Computed values

[r2SCAN+rVV10] Cu2CdGeTe4 [I-42m, tetragonal]: elongation of the equilibrium shape = 1, flatness of the equilibrium shape = 1.14, mean surface energy of the equilibrium shape = 0.51 J/m², formation energy of a 5 nm particle = -0.086 eV per atom, sphericity of the equilibrium shape = 0.95
[r²SCAN] Fe4CoAl2 [R-3m], (11-20) surface (remark: on (11−20), nearest to Co and Fe): energy of NH3's fragments side by side in r2SCAN = -1.09 eV
[r²SCAN] WRu2Be [Fm-3m], (211) surface: surface energy = 3.42 J/m²
[r²SCAN] Hf2NiAsP [P63/mmc, hexagonal]: net moment = 0.00 μB per atom